Computed values

* SrCaSb4 (Pm): r²SCAN+rVV10 average Bader volume of Sr 20.1 Å³, average Bader volume of Ca 15.0 Å³, average Bader volume of Sb 36.7 Å³
* Ba2SiSe2S2 (P21/m, monoclinic): r²SCAN+rVV10 average Bader volume of Ba 26.9 Å³, average Bader volume of Si 6.7 Å³, average Bader volume of Se 38.3 Å³, average Bader volume of S 30.6 Å³
* Sc3Ru2Ir (P-3m1): r²SCAN average Bader volume of Sc 9.8 Å³, average Bader volume of Ru 21.9 Å³, average Bader volume of Ir 24.8 Å³
* intermetallic PaPd6In (P4/mmm, tetragonal): r²SCAN average Bader volume of Pa 17.4 Å³, average Bader volume of Pd 16.8 Å³, average Bader volume of In 15.6 Å³
* sodium silver arsenide (Na5AgAs2) (P63/mmc, hexagonal): r²SCAN+rVV10 average Bader volume of Na 11.2 Å³, average Bader volume of Ag 36.4 Å³, average Bader volume of As 52.6 Å³
* ordered Sr0.5Ca0.5At2 (P2/m, monoclinic): r²SCAN+rVV10 average Bader volume of Sr 20.8 Å³, average Bader volume of Ca 15.3 Å³, average Bader volume of At 58.8 Å³
* intermetallic Sc2RuSn (P4/mmm, tetragonal): r²SCAN average Bader volume of Sc 11.4 Å³, average Bader volume of Ru 25.2 Å³, average Bader volume of Sn 30.9 Å³
* P2I2O9 (Cc): r²SCAN average Bader volume of P 2.9 Å³, average Bader volume of I 20.0 Å³, average Bader volume of O 16.4 Å³
* palladium tin antimonide (Pd12SnSb3) (P4/mmm, tetragonal): r²SCAN average Bader volume of Pd 16.0 Å³, average Bader volume of Sn 15.7 Å³, average Bader volume of Sb 17.3 Å³
* intermetallic Y2ScAl6 (P6/mmm, hexagonal): r²SCAN average Bader volume of Y 16.4 Å³, average Bader volume of Sc 12.9 Å³, average Bader volume of Al 22.5 Å³
* yttrium scandium iridium germanide (YScIr2Ge4) (Immm, orthorhombic): r²SCAN average Bader volume of Y 15.9 Å³, average Bader volume of Sc 11.1 Å³, average Bader volume of Ir 23.1 Å³, average Bader volume of Ge 18.2 Å³
* Hf3Ru3GeAs2 (P-62m, hexagonal): r²SCAN average Bader volume of Hf 13.3 Å³, average Bader volume of Ru 17.8 Å³, average Bader volume of Ge 14.2 Å³, average Bader volume of As 18.7 Å³
* potassium lanthanum cerium selenide (K3La3CeSe8) (R-3m, rhombohedral): r²SCAN+rVV10 average Bader volume of K 22.2 Å³, average Bader volume of La 22.4 Å³, average Bader volume of Ce 19.7 Å³, average Bader volume of Se 41.8 Å³
* MgGe3Br8 (R-3m, rhombohedral): r²SCAN+rVV10 average Bader volume of Mg 6.0 Å³, average Bader volume of Ge 17.5 Å³, average Bader volume of Br 35.6 Å³
* Ba4GeSiS8 (Pmc21, orthorhombic): r²SCAN+rVV10 average Bader volume of Ba 26.8 Å³, average Bader volume of Ge 12.1 Å³, average Bader volume of Si 5.3 Å³, average Bader volume of S 30.6 Å³
* K3U3VSe8 (R-3m): r²SCAN+rVV10 average Bader volume of K 21.9 Å³, average Bader volume of U 21.4 Å³, average Bader volume of V 12.9 Å³, average Bader volume of Se 37.1 Å³
* rubidium nickel fluoride (Rb2Ni3F8) (C2/m, monoclinic): r²SCAN+U average Bader volume of Rb 26.1 Å³, average Bader volume of Ni 9.1 Å³, average Bader volume of F 14.8 Å³
* intermetallic Pu2Pd2In (P4/mbm, tetragonal): r²SCAN average Bader volume of Pu 21.9 Å³, average Bader volume of Pd 22.5 Å³, average Bader volume of In 25.8 Å³
* GeVS2 (P63/mmc, hexagonal): r²SCAN average Bader volume of Ge 21.8 Å³, average Bader volume of V 8.9 Å³, average Bader volume of S 19.7 Å³
* intermetallic NbPt8 (I4/mmm, tetragonal): r²SCAN average Bader volume of Nb 11.1 Å³, average Bader volume of Pt 16.0 Å³
* intermetallic Ga5Sn (Immm, orthorhombic): r²SCAN average Bader volume of Ga 19.1 Å³, average Bader volume of Sn 24.8 Å³
* Bi2OSe2 (P4/nmm): r²SCAN+rVV10 average Bader volume of Bi 21.9 Å³, average Bader volume of O 12.5 Å³, average Bader volume of Se 31.5 Å³
* cesium strontium uranium oxide (Cs3Sr2UO6) (C2/m, monoclinic): r²SCAN+U average Bader volume of Cs 30.9 Å³, average Bader volume of Sr 17.7 Å³, average Bader volume of U 15.9 Å³, average Bader volume of O 16.5 Å³
* intermetallic Sr2Ca6Mg (C2/m, monoclinic): r²SCAN average Bader volume of Sr 30.5 Å³, average Bader volume of Ca 44.0 Å³, average Bader volume of Mg 65.1 Å³